{"compound": "zinc blende GaAs", "system": "vacancy–B complex (VAs–BGa), charge 0, spin 1/2, about Cs symmetry, nucleus: As with 4 Ga at 2.45 to 2.46 Å, 5.87 Å from the atom with the most spin, mean of 2 alike", "method": "HSE06", "remark": "this charge is never the stable one", "eQV_zz/h at the ⁷⁵As nucleus [MHz]": 9.47, "η": 0.15, "Voronoi atomic spin population ρ [electrons]": 0.020, "spin-up minus spin-down s occupation in the atom's PAW sphere [electrons]": 0.004, "Np↑ − Np↓ in the atom's PAW sphere [electrons]": 0.008}